Calculated properties

CaMg5Bi4 (P-3m1) by r2SCAN+rVV10 => band gap pressure coefficient 12.3 meV/GPa, calculated volume deformation potential of the band gap a_V -0.51 eV, calculated logarithmic volume derivative of the minimum direct bandgap -3.94 eV, bulk modulus B 41.1 GPa
TeSe3O (P1) by r2SCAN+rVV10 => hole effective mass at 2° from [011] 0.52 m_e, effective mass of holes at 19° to the bc-plane normal 1.5 m_e, hole effective mass at 23° from [110] 3.1 m_e